At the DFT (PBEsol) level, Tl2LiCrH6 (space group P-3m1) shows an elastic modulus C44 of 1.21 GPa, a highest spin magnetic moment among all atomic sites of 2.728 μB and a Poisson's ratio (Voigt–Reuss–Hill average) of 0.379.
At the DFT (PBEsol) level, BiLa4SbSe2 (space group P2/m) shows a Debye temperature from elastic constants of 232.4 K.